Formula; Space group; Case; Theory; Remark; Result
TiGeSi; Fdd2; (010) surface, 10.7 Å film; LDA; -; DOS within ~0.2 eV of E_F 0.659 states/eV per atom
SnMgTiTe4; R3m; -; r2SCAN; -; "DOS within ~0.2 eV of E_F 0.448 states/eV per atom; spin polarization near the Fermi level 61.33 %; largest on-site spin moment 0.443 Bohr magnetons"
face-centered cubic tin; -; (111) slab, 8.4 Å thick; PBEsol; -; DOS within ~0.2 eV of E_F 0.585 states/eV per atom
tantalum nitride (TaN); P63/mmc; -; PBEsol; -; "DOS within ~0.2 eV of E_F 0.170 states/eV per atom; average Fermi velocity 4.371 10⁵ m/s"
hcp Pd; P63/mmc; (10-10) surface, 11.8 Å film; PBE; -; DOS within ~0.2 eV of E_F 2.083 states/eV per atom
MnP-type nickel monosilicide; Pnma; (001) slab, 5.6 Å thick; LDA; -; DOS within ~0.2 eV of E_F 0.616 states/eV per atom
PtPdGe2; Pmc21; (010) slab, 6.2 Å thick; r2SCAN; -; DOS within ~0.2 eV of E_F 0.453 states/eV per atom
thorium diantimonide (ThSb2); -; (100)-oriented film, thickness ≈ 9 Å, Bi substituted for the outermost Sb; LDA; doubtful; DOS within ~0.2 eV of E_F 0.730 states/eV per atom
HfZrN2; Pmmn; (100) surface, 6.3 Å film; PBE; -; DOS within ~0.2 eV of E_F 0.622 states/eV per atom
B2 nickel monoaluminide; Pm-3m; (110) slab, 4.0 Å thick; PBEsol; -; DOS within ~0.2 eV of E_F 0.712 states/eV per atom
CoNiGeSi; Pmc21; (010) surface, 11.6 Å film; LDA; -; DOS within ~0.2 eV of E_F 0.366 states/eV per atom
cobalt disilicide (CoSi2); -; (110)-oriented film, thickness ≈ 10 Å, W substituted for the outermost Co; PBE; -; DOS within ~0.2 eV of E_F 0.491 states/eV per atom
TiNbO4; Cmmm; (010) slab, 13.5 Å thick; PBE; -; DOS within ~0.2 eV of E_F 0.552 states/eV per atom
ThSb; -; (001) film, about 13 Å thick, with Bi for the outermost Sb; rev-vdW-DF2; -; DOS within ~0.2 eV of E_F 0.764 states/eV per atom
antifluorite dirhodium phosphide; -; (111) slab, 15.8 Å thick; PBE; -; DOS within ~0.2 eV of E_F 0.378 states/eV per atom
D03 TaW3; -; (110) slab, 9.0 Å thick; PBE; doubtful; DOS within ~0.2 eV of E_F 0.693 states/eV per atom